Computed values

cubic Mn$_{2}$FeGa | HSE06 hybrid DFT (remark: doubtful) | Hill-averaged shear modulus G$_{H}$ 36.56 GPa | Young's modulus (Voigt–Reuss–Hill average) 94.29 GPa | elastic stiffness constant C$_{11}$ 86.81 GPa | elastic stiffness constant C$_{12}$ 68.64 GPa | elastic stiffness constant C$_{44}$ 83.27 GPa | VRH Poisson's ratio 0.290
Sr5Mg3Ge4 in P-43m | DFT (PBEsol) | Hill-averaged shear modulus G$_{H}$ 13.91 GPa | Young's modulus (Voigt–Reuss–Hill average) 36.81 GPa | largest normal-mode wavenumber at the simulation cell's Brillouin-zone center 205.4 cm^-1 | formation energy referenced to the Fm$\bar{3}$m phases of Mg$_{2}$Ge and Sr$_{2}$Ge 17.89 meV atom⁻¹ | VRH Poisson's ratio 0.323 | longitudinal sound speed in the polycrystalline material 3.811 km s⁻¹